* TiNbRu4Al2 (P4/mmm), Ga substituting for Al (site 1 of 2), 1 in 8: PBEsol DOS within ~0.4 eV of E_F 0.623 states/eV per atom